compound	symmetry	system	functional	result
monoclinic Ag₂In₃	C2/m	at 2 gigapascals	GGA-PBEsol	average volume per atom 20.5 Å^3/atom
rhombohedral Mg₂Ni₃P	R3̄m	+1% uniaxial strain parallel to [0001]	GGA-PBE	average transverse strain -0.256 %